DFT results

- W_Mo point defect in suspended monolayer 2H-MoTe2: HSE (remark: such sites, shapes and spins missed their lab check) spin magnetic moment per supercell, charge state 0 0.0 μB, minimum W–Te distance for defect charge 0 2.71 Å, Bader charge on W (q = 0) 0.72 e
- substitutional Pt on the N site (Pt_N) in freestanding monolayer h-BN: HSE (remark: such sites, shapes and spins missed their lab check) spin magnetic moment per supercell, charge state +1 0.0 μB, minimum Pt–B distance for defect charge +1 2.01 Å, Bader charge on Pt (q = +1) -0.92 e, spin magnetic moment per supercell, charge state 0 1 μB, minimum Pt–B distance for defect charge 0 2.00 Å, Bader charge on Pt (q = 0) -1.24 e
- an adatom of Al on free-standing monolayer 2H-MoSe2: HSE (remark: the spin is unsure; may be a broken-symmetry spin state; such sites, shapes and spins missed their lab check) spin magnetic moment per supercell, charge state -1 0.0 μB
- O vacancy decorated with 2 F atoms near the amorphous Al2O3/amorphous In3GaZn2O8 interface, a-In3GaZn2O8 side of interface 2, d = 6.7 Å: HSE (remark: one site in one model) total spin magnetization in charge state 0 0.00 μB
- freestanding monolayer 2H-MoS2 under 2% biaxial tension with one Mo vacancy: HSE (remark: may be a broken-symmetry spin state; such sites, shapes and spins missed their lab check) spin magnetic moment per supercell, charge state +1 1 μB, spin magnetic moment per supercell, charge state -2 0.0 μB
- O vacancy decorated with 2 H atoms near the amorphous HfO2/amorphous In3GaZn2O8 interface, a-In3GaZn2O8 side of interface 1, d = 0.5 Å: HSE (remark: one site in one model; the passivant doesn't stay bonded at the defect) total spin magnetization in charge state +4 0.00 μB
- O vacancy next to 2 substitutional N on 2 neighboring O sites, near the interface of amorphous SiO2 on amorphous InGaZnO4, a-InGaZnO4 side of interface 1, d = 1.3 Å: HSE (remark: one site in one model) total spin magnetization in charge state +4 2 μB, peak single-atom spin from Hirshfeld population analysis, on N, in the +4 charge state 0.76 μB
- interstitial H near the interface of pseudomorphic Si0.75Ge0.25 on Si(001), 4.1 Å into the Si0.75Ge0.25 from interface 1, bonded to 1 Ge + 1 Si at charge +1, bonded to 1 Si at charge -1: HSE (remark: one site in one model) total spin magnetization in charge state -1 0.00 μB, d(H–Si), shortest bond of the H atom, q = -1 1.638 Å, IAO-based partial atomic charge on H at total charge -1 -0.22 e